Calculated properties

Q: What does DFT-PBE give for LiAl2B6 in P6/mmm?
A: The net magnetic moment μ is 0.0 Bohr magnetons per atom.

Q: What does r2SCAN+rVV10 give for NiO(OH) (nickel oxyhydroxide) in Cm?
A: The mass per unit volume is 4.74 g/cm3, the decomposition energy (negative if stable) is 38 meV atom⁻¹, the cohesive energy is 4.32 eV atom⁻¹ and the N(E_F) is 0.07 per eV per atom.
Experiment gives NiO(OH) (β) a density of 4.62 g/cm³ (powder, X-ray diffraction).

Q: What does DFT (r2SCAN) give for Ti3Co4Ge3 in Imm2?
A: The largest atom-resolved magnetic moment is 0.89 Bohr magnetons, the saturation magnetisation μ_0M_s is 0.00 T, the Fermi-level spin polarization magnitude is 0.0 % and the energy gain of the FM state over the most stable alternative spin configuration is -15 meV per magnetic atom.

Task: estimate the DFT (r2SCAN) result for Rb2PtSe2 in Immm.
Answer: electronic contribution to the dielectric constant from r2SCAN 5.42

Q: What does DFT-PBE give for Ta2WNi2B in Cmcm?
A: The computed band gap is 0.0 eV.

Q: What does r2SCAN+rVV10 give for SrCaN in R3m?
A: The atomic volume is 26 A^3/atom.

Q: What does BEEF-vdW give for NaB2AsO6 in R-3 (compare: mixture)?
A: The formation energy calculated with the BEEF-vdW functional is -1.888 eV atom⁻¹, the standard deviation σ_BEEF of the formation energy E_f is 0.194 eV atom⁻¹, the spread in the energy relative to the mixture of competing phases is 38 meV atom⁻¹ and the ensemble fraction with E < E(competing-phase mixture) is 8 %.

Q: What does hybrid DFT (HSE06) give for FrLiMgI4 in P4/nbm?
A: The computed smallest direct band-gap energy E_g,dir is 4.82 eV.

Q: What does r2SCAN0 give for NaEr(SO4)2 in P21/m (remark: 4f levels left out)?
A: The computed smallest direct band-gap energy E_g,dir is 9.16 eV.

Q: What does r2SCAN+rVV10 give for YC6Te2 in P-3m1?
A: The net magnetic moment μ is 0.0 Bohr magnetons per atom.

Task: estimate the DFT (r2SCAN) result for LiSn2P2 in R-3m.
Answer: enthalpy of formation -0.3 eV atom⁻¹

Q: What does DFT-PBE give for Mg6As2O11 in P-1?
A: The mass per unit volume is 3.72 g/cm3 and the cohesive energy is 4.71 eV atom⁻¹.

Q: What does DFT (r2SCAN) give for As2S in I212121?
A: The mass per unit volume is 3.90 g/cm3, the decomposition energy (negative if stable) is 124 meV atom⁻¹ and the cohesive energy is 2.89 eV atom⁻¹.

Task: estimate the hybrid DFT (HSE06) result for YRhTe in F-43m.
Answer: computed smallest direct band-gap energy E_g,dir 0.89 eV

Task: estimate the DFT (r2SCAN) result for Cs2Mg5Pb3 in I4/mmm.
Answer: atomic volume 33 A^3/atom

Task: estimate the hybrid DFT (HSE06) result for OsSbTe in P21/c.
Answer: computed smallest direct band-gap energy E_g,dir 1.77 eV